{"compound": "copper", "space_group": "Fm-3m, no. 225", "system": "(100) cleavage through a layer of substitutional Ag on Cu sites, 3.92 Ag atoms/nm² (1 per 4 primitive surface cells), charge-neutral supercell, cleaved between atomic layers 1.79 Å apart", "method": "RPBE on rescaled r2SCAN geometries", "remark": "not checked against measurements", "ideal work of separation to form two relaxed surfaces [J m-2]": 2.15}
{"compound": "silica", "space_group": "P3121, no. 152", "system": "cleavage fracture on (10-10) planes, α-quartz structure, a corrugated cut whose sides interlock by 1.15 Å, with O outermost on both sides, reconstructed in a cell of 7.31 × 7.31 Å at 96°", "method": "HSE06 on r2SCAN geometries", "remark": "not checked against measurements; the slab may have begun to change phase, so it may depend on the thickness; may depend on the slab's thickness", "relaxed work of separation W_sep for the lowest-energy structure found with r2SCAN (both surfaces combined) [J m-2]": 1.788}